Calculated properties

Compound	Space group	Case	Method	Remark	Substitution energy [eV]
karelianite (vanadium sesquioxide)	-	Pb dopant on a vanadium site (Pb_{V}), site fraction 1/16	HSE06 hybrid DFT	-	6.40
Cu3VS3Te	R3m	Bi dopant on a Te site (Bi_{Te}), site fraction 1/4	r2SCAN meta-GGA	-	1.81
tin molybdenum selenide (SnMoSe4)	-	Te dopant on a Se site (Te_{Se}) (next to 2 Mo and 1 Sn) in a sheet, site fraction 1/24	HSE06 hybrid DFT	doubtful: it includes the strain energy of another functional's geometry	0.42
Cd2HgS2Se	Imm2	Cl dopant on a Se site (Cl_{Se}), site fraction 1/5	DFT-LDA	doubtful: it includes the strain energy of another functional's geometry	-0.06
tantalum niobium chromium carbide (Ta2Nb2CrC5)	R-3m	Ti dopant on a Ta site (Ti_{Ta}), site fraction 1/8	r2SCAN meta-GGA	-	-0.77
SrGe2	R-3m	As substituting for Ge (site 1 of 2), 1 in 16	DFT-LDA	doubtful: it includes the strain energy of another functional's geometry	-0.18
bcc vanadium	-	As on a lattice site (As_{V}), site fraction 1/32	BEEF-vdW	-	-1.23
ordered InAs0.5Sb0.5	P4/nmm	N dopant on an As site (N_{As}), site fraction 1/8	DFT-LDA	doubtful: it includes the strain energy of another functional's geometry	1.64
MgWRh6	P4/mmm	Ca substituting for Mg, 1 in 4	r2SCAN meta-GGA	-	0.73
strontium niobium titanium oxide (Sr3NbTi2O9)	P-3m1	S dopant on an O site (S_{O}) (next to 2 Ti), site fraction 1/27	BLYP	doubtful: it includes the strain energy of another functional's geometry	3.97
intermetallic La2AuIn8	P4/mmm	Ba dopant on a La site (Ba_{La}), site fraction 1/8	HSE06 hybrid DFT	-	1.09
silver thiophosphate (Ag3PS4)	Pmn2_1	Ta dopant on an Ag site (Ta_{Ag}) (site 1 of 2), site fraction 1/12	DFT-LDA	doubtful: it includes the strain energy of another functional's geometry	0.43